First-principles data

formula & space group & case & method & remark & result \\
\hline
α-quartz silica & P3221 & C_Si-Ge_Si pair, net spin moment: 0 μB for charge 0, 1 μB for charge -1 & HISS & one charge is never the lowest (negative U); this method missed its lab check & acceptor level (0/-) above E_v 7.69 eV; acceptor level (0/-) below E_c 1.29 eV \\
ferroelectric orthorhombic hafnium oxide & - & La_Hf-Va_O pair, ground-state configuration in each charge state & DFT-r2SCAN & not checked against measurements & acceptor level (0/-) above E_v 3.86 eV; dε(0/-1)/dP, referenced to the VBM 7 meV/GPa; linear pressure coefficient of E_CBM − ε(0/-1) 4 meV/GPa \\
diamond cubic silicon & - & C_Si-C_Si pair, net spin moment: 0 μB for charge 0, 1 μB for charge -1 & HISS & the spin is unsure; may be a broken-symmetry spin state; the pair isn't bound at some charges; this method missed its lab check & acceptor level (0/-) above E_v 0.81 eV; acceptor level (0/-) below E_c 0.62 eV \\
alpha-gallium nitride & - & Be_Ga-Sc_Ga pair, net spin moment: 1 μB for charge 0, 0 μB for charge -1 & HISS & this method missed its lab check & acceptor level (0/-) above E_v 0.97 eV; acceptor level (0/-) below E_c 3.09 eV \\
cubic La2O3 & Ia-3 & N on O's site & G0W0@r²SCAN + r²SCAN relaxation energies & r2SCAN misplaces the host's 4f levels; a charge may not be stable; an unsure finite-size correction; the carriers may be the host's own; the host's gap may be too narrow; a doubtful quasiparticle; not converged with the cell's size; not checked against measurements & transition level (5+/4+) above E_v 0.05 eV \\
GaAl3P4 & P-43m & Zn on Al's site, an ordered alloy & DD-RSH-CAM & not converged with the cell's size; this method missed its lab check & acceptor level (0/-) above E_v 0.15 eV; acceptor level (0/-) below E_c 2.31 eV \\
CaF2 & Fm-3m & Na on Ca's site, net spin 1 μB at charge 0 and 0 μB at charge -1 & DFT-HSE06 & - & acceptor level (0/-) above E_v 1.21 eV; acceptor level (0/-) below E_c 8.23 eV \\
rutile tin dioxide & P42/mnm & Sc_Sn, net spin moment: 1 μB for charge 0, 0 μB for charge -1 & DFT-HSE06 & - & acceptor level (0/-) above E_v 0.58 eV; acceptor level (0/-) below E_c 2.28 eV \\
interstitial atom of Co sitting inside the free-standing InSe monolayer & - & - & r²SCAN+rVV10 & such values missed their lab check & double donor level (2+/+) above E_v -0.78 eV; double donor level (2+/+) below E_c 2.85 eV; CTL (+2/+1) w.r.t. vacuum -7.05 eV; donor level (+/0) above E_v 0.99 eV; donor level (+/0) below E_c 1.08 eV; CTL (+1/0) w.r.t. vacuum -5.28 eV \\
zinc-blende gallium arsenide & - & Zn_Ga-Va_As pair, spin magnetic moments of 0 and 1 μB in charge states 0 and -1, respectively, metastable in charge state 0 & HISS & one charge is never the lowest (negative U); this method missed its lab check & acceptor level (0/-) above E_v 1.33 eV; acceptor level (0/-) below E_c 0.38 eV \\
zinc-blende GaSb & F-43m & vacancy of Ga next to interstitial H, in its lowest form at each charge & DD-r²SCAN & not checked against measurements & double acceptor level (-/2-) above E_v 0.23 eV; dε(-1/-2)/dP, referenced to the VBM 0 meV/GPa; linear pressure coefficient of E_CBM − ε(-1/-2) 145 meV/GPa \\
zircon-type ZrSiO4 & - & N_O-Y_Zr pair, ground-state configuration in each charge state & DFT-HSE06 & the pair may not be bound; not checked against measurements & acceptor level (0/-) above E_v 1.99 eV; dε(0/-1)/dP, referenced to the VBM 1 meV/GPa; linear pressure coefficient of E_CBM − ε(0/-1) 26 meV/GPa \\
4H-SiC & P63mc & Be on Si's site next to Mg on Si's site, on the hexagonal site of Si and the hexagonal site of Si, net spin 1 μB at charge -1 and 0 μB at charge -2, in a metastable form at charge -2 & DFT-HSE06 & the spin is unsure & double acceptor level (-/2-) above E_v 1.13 eV; double acceptor level (-/2-) below E_c 2.01 eV \\
sapphire (alumina) & - & Hf_Al-Zr_Al pair, ground-state configuration in each charge state & DFT-r2SCAN & its two charges lie on unlike sites or axes; not checked against measurements & acceptor level (0/-) above E_v 5.97 eV; dε(0/-1)/dP, referenced to the VBM 22 meV/GPa; linear pressure coefficient of E_CBM − ε(0/-1) 28 meV/GPa \\
iridium interstitial in amorphous Na2Si2O5 & - & ground-state site in each structural model, averaged over models & DD-PBE0 on r²SCAN geometries & not checked against measurements; a learned potential made the glass; an electronic state is unsure & triple donor level (3+/2+) above E_v 2.78 eV; double donor level (2+/+) above E_v 4.71 eV \\
cubic ordered In0.25Al0.75As & P-43m & Nb_In, ordered phase of the alloy & DFT-HSE06 & less sure for a partly filled d or f shell; a charge may not be stable & double donor level (2+/+) above E_v 0.09 eV; double donor level (2+/+) below E_c 2.06 eV; acceptor level (0/-) above E_v 2.09 eV; acceptor level (0/-) below E_c 0.06 eV \\
alpha-tin monoxide & - & Va_O, net spin moment: 0 μB for charge +2, 1 μB for charge +1 & DD-r²SCAN & one charge is never the lowest (negative U) & double donor level (2+/+) above E_v 0.44 eV; double donor level (2+/+) below E_c 0.62 eV \\
tetragonal germanium dioxide & - & Cu_Ge, net spin moment: 2 μB for charge -1, 1 μB for charge -2 & DD-r²SCAN & - & double acceptor level (-/2-) above E_v 3.06 eV; double acceptor level (-/2-) below E_c 1.94 eV \\
tetragonal ordered In0.5Al0.5P & P-4m2 & Li_In & r²SCAN with HSE06 band edges + a polaron self-interaction correction & may be too deep & double acceptor level (-/2-) above E_v 0.65 eV; double acceptor level (-/2-) below E_c 1.61 eV \\
monoclinic IGZO & P2/m & Sn_In-W_In pair, ordered cations, on the In site with 6 O neighbours (mean 2.19 Å) and the In site with 6 O neighbours (mean 2.19 Å), spin 1 μB at q = +3 and 2 μB at q = +2, metastable configuration at q = +2 & DD-r²SCAN & the pair isn't bound at some charges & triple donor level (3+/2+) above E_v 2.85 eV; triple donor level (3+/2+) below E_c 1.23 eV \\
wurtzite beryllium oxide & - & W_Be & DFT-HSE06 & spin-orbit coupling matters here, and is left out; less sure for a partly filled d or f shell; the host's gap may be too narrow & transition level (4+/3+) above E_v 1.02 eV; transition level (4+/3+) below E_c 8.55 eV; triple donor level (3+/2+) above E_v 2.09 eV; triple donor level (3+/2+) below E_c 7.48 eV; double donor level (2+/+) above E_v 4.47 eV; double donor level (2+/+) below E_c 5.09 eV \\
wurtzite aluminum nitride & - & Sb_N, spin magnetic moments of 0 and 1 μB in charge states +4 and +3, respectively, metastable in charge state +3 & HISS & one charge is never the lowest (negative U); the spin is unsure; an unsure charge correction; this method missed its lab check & transition level (4+/3+) above E_v 0.84 eV; transition level (4+/3+) below E_c 5.78 eV \\
monoclinic arsenic triselenide & C2/m & Au_i & DFT-HSE06 & a lower state may be missing; spin-orbit coupling matters here, and is left out; less sure for a partly filled d or f shell; a charge may not be stable; this method missed its lab check & transition level (3+/+) above E_v 0.09 eV; transition level (3+/+) below E_c 0.93 eV \\
rhombohedral barium titanate & - & Gd_Ti & r²SCAN with HSE06 band edges & the host's gap is unsure; the carriers probably lie mostly on the host's atoms; this method missed its lab check; 4f levels left out & transition level (+/-) above E_v 0.54 eV; transition level (+/-) below E_c 3.42 eV \\